Computed values

HCOOH on CO/Ru(10-15) at a precoverage of 8.9 CO/nm², slab cell with a surface area of 1.35 nm²
functional: rev-vdW-DF2
remark: this method missed its lab check on clean surfaces; the layer rearranges into a higher form than its reference, and a lower one may exist; the search may have missed a lower arrangement of the layer
ΔE<sub>ads</sub> (negative for stable adsorption): -0.92 eV